## Cu₂ZrSe₃ in C2/m
AM05 results
remark: doubtful: it includes the strain energy of another functional's geometry
E_f: -0.74 eV/atom

## Ti₃Pt₃Pb₂Si in P3m1
LDA results
remark: doubtful: it includes the strain energy of another functional's geometry
E_f: -0.62 eV/atom

## Cs2NaAuO in P4/mmm
r²SCAN results
E_f: -0.83 eV/atom

## Sn2Cd3SSe4 in Imm2
r²SCAN results
E_f: -0.59 eV/atom

## PbCdSn₂Se₄ in Pmmm
SevenNet-0 (machine-learned potential) results
E_f: -0.49 eV/atom

## Ag₂Al in C2/c
HSE06 results
remark: doubtful: it includes the strain energy of another functional's geometry
E_f: -0.06 eV/atom

## SrAu₂Zn in R3̄m
vdW-DF-cx results
remark: doubtful: it includes the strain energy of another functional's geometry
E_f: -0.53 eV/atom

## Sc₃B₄ in Immm
rSCAN results
remark: doubtful: it includes the strain energy of another functional's geometry
E_f: -0.72 eV/atom

## NbAlN₂ in P3m1
GGA-PBEsol results
E_f: -0.95 eV/atom

## CaAlAsO in P63mc
r2SCAN+D3(BJ)-ATM results
E_f: -2.09 eV/atom

## Cs₂POF₅ in I4mm
SevenNet-l3i5 (machine-learned potential) results
E_f: -2.68 eV/atom

## Hf₂Ta₃NbC₆ in P3̄m1
SevenNet-l3i5 (machine-learned potential) results
E_f: -0.78 eV/atom

## RuPdSi₂ in Pmc2₁
r²SCAN results
E_f: -0.62 eV/atom

## SrIn2P2 in R-3m
PBEsol+D3(BJ) results
E_f: -0.64 eV/atom

## KAgCdSeS in P1̄
PBEsol+D3(BJ) results
remark: doubtful: it relaxed to a cell whose proportions differ from the given one's by over 8%
E_f: -0.63 eV/atom

## In₅Ga₃Sb₈ in R3m
HSE06 results
E_f: -0.22 eV/atom

## TiMoSe₄ in P6̄m2
LDA results
E_f: -0.87 eV/atom

## EuMoCoP₂ in I4̄m2
r²SCAN results
remark: doubtful: it relaxed to a cell whose proportions differ from the given one's by over 8%
E_f: -0.81 eV/atom

## Pt₄Si in I4/m
r²SCAN results
E_f: -0.23 eV/atom

## LaGaOSeS in P2₁/m
BEEF-vdW results
E_f: -1.89 eV/atom

## LiPtH in P4/mmm
LDA results
E_f: -0.51 eV/atom

## Y₂Cu₃Ga in Cm
optPBE-vdW results
remark: doubtful: it includes the strain energy of another functional's geometry
E_f: -0.41 eV/atom

## La₂SeSHF in P6̄m2, 2:2 superlattice
SevenNet-l3i5 (machine-learned potential) results
E_f: -2.31 eV/atom

## TiNbGaAl in Pmmm
r2SCAN+SOC results
E_f: -0.45 eV/atom

## TiTaW2Mo4 in R-3m
HSE06 results
remark: doubtful: it includes the strain energy of another functional's geometry
E_f: -0.12 eV/atom

## CaMgGe₂Al in I4̄m2
r2SCAN+D3(BJ) results
remark: doubtful: it includes the strain energy of another functional's geometry
E_f: -0.41 eV/atom

## AlSiS₃ in C2/m
rVV10 results
E_f: -0.81 eV/atom

## Pt₅IrGe₂Si in Amm2
GGA-PBEsol results
E_f: -0.40 eV/atom

## HfTiP in P6̄2m
GGA-PBEsol results
E_f: -1.19 eV/atom

## Hf₃TiSe₈ in P1
GGA-PBEsol results
E_f: -1.15 eV/atom

## Cu₂HgSiSe₂Te₂ in Fmm2
WC results
remark: doubtful: it includes the strain energy of another functional's geometry
E_f: -0.17 eV/atom

## Bi₂Se₂ICl in Cm
r2SCAN+D3(BJ) results
E_f: -0.69 eV/atom